| compound | system | method | remark | elastic constant C44 [GPa] | elastic constant C55 [GPa] | elastic constant C66 [GPa] |
|---|---|---|---|---|---|---|
| Pca2₁ ZrO₂ with Gd on 3.12% and Ta on 3.12% of the cation sites | cell and ions relaxed to zero stress, single Zr₃₀GdTaO₆₄ SQS cell, single-domain state, 1 along the long axis, 3 along P measured from the fluorite phase | PBEsol | not checked against measurements | 81 | 83 | 119 |
| Pca2₁ ZrO₂ with La on 6.25% and Mo on 3.12% of the cation sites | cell and ions relaxed to zero stress, single Zr₂₉La₂MoO₆₄ SQS cell, single-domain state, 1 along the long axis, 3 along P measured from the fluorite phase | PBEsol | not checked against measurements | 76 | 70 | 104 |
| Sr-doped polar orthorhombic Hf₀.₅Zr₀.₅O₂ (Pca2₁) with Sr on 3.12% of cation sites and charge-compensating vacancies on 1.56% of O sites | single-domain (111) epitaxial film at -3% in-plane biaxial strain, single Zr₁₆Hf₁₅SrO₆₃ SQS, 1 ∥ long axis, 3 ∥ polarization defined relative to the fluorite phase | r²SCAN | not checked against measurements | 89 | 89 | 123 |
| Pca2₁ ZrO₂ with In on 6.25% and Nb on 6.25% of the cation sites | cell and ions relaxed to zero stress, single Zr₂₈In₂Nb₂O₆₄ SQS cell, single-domain state, 1 along the long axis, 3 along P measured from the fluorite phase | r2SCAN+rVV10 | not checked against measurements | 85 | 84 | 121 |
| Pca21-phase HfO₂ with silicon on 6.25% of its cation sites and charge-uncompensated vacancies on 1.56% of its O sites | cell and ions relaxed to zero stress, single Hf₃₀Si₂O₆₃ SQS cell, single-domain state, 1 along the long axis, 3 along P measured from the fluorite phase | HSE06 | not checked against measurements | 91 | 47 | 105 |
| Pca2₁ ZrO₂ with Y on 6.25% and Nb on 6.25% of the cation sites | single-domain (001) epitaxial film at -2% in-plane biaxial strain, single Zr₂₈Y₂Nb₂O₆₄ SQS, 1 ∥ long axis, 3 ∥ polarization defined relative to the fluorite phase | r2SCAN+rVV10 | not checked against measurements | 88 | 98 | 142 |
| polar orthorhombic (Pca21) ZrO2 | (101) film at -1% biaxial strain, single domain, axis 1 the long one and 3 along the polarization as counted from fluorite | r²SCAN | not checked against measurements | 90 | 89 | 129 |
| Ga-doped polar orthorhombic Hf₀.₅Zr₀.₅O₂ (Pca2₁) with Ga on 12.5% of cation sites and charge-compensating vacancies on 3.12% of O sites | single-domain (001) epitaxial film at 0% in-plane biaxial strain, single Hf₁₄Zr₁₄Ga₄O₆₂ SQS, 1 ∥ long axis, 3 ∥ polarization defined relative to the fluorite phase | PBEsol | not checked against measurements | 67 | 53 | 80 |
| Er-doped polar orthorhombic HfO₂ (Pca2₁) with Er on 6.25% of cation sites and charge-compensating vacancies on 1.56% of O sites | single-domain (111) epitaxial film at -2% in-plane biaxial strain, single Hf₃₀Er₂O₆₃ SQS, 1 ∥ long axis, 3 ∥ polarization defined relative to the fluorite phase | r²SCAN | not checked against measurements | 92 | 89 | 129 |
| Pca2₁ ZrO₂ with Ba on 6.25% and W on 6.25% of the cation sites | cell and ions relaxed to zero stress, single Zr₂₈Ba₂W₂O₆₄ SQS cell, single-domain state, 1 along the long axis, 3 along P measured from the fluorite phase | LDA | not checked against measurements | 73 | 72 | 107 |
| N-doped Pca2₁ ZrO₂ with N substituting on 6.25% of the anion sublattice and compensating O vacancies on 3.12% of O sites | at zero stress, Zr₃₂O₅₈N₄ supercell without domain walls, tensor axes: 1 long axis, 3 along P (P = 0 in fluorite) | r²SCAN | not checked against measurements; the polar phase is strongly distorted; a more distorted form of the stress-free polar phase is lower | 73 | 66 | 93 |
| Pca2₁ Hf₀.₅Zr₀.₅O₂ with Gd on 12.5% and Ta on 12.5% of the cation sites | cell and ions relaxed to zero stress, single Hf₁₂Zr₁₂Gd₄Ta₄O₆₄ SQS cell, single-domain state, 1 along the long axis, 3 along P measured from the fluorite phase | PBEsol | not checked against measurements | 81 | 78 | 117 |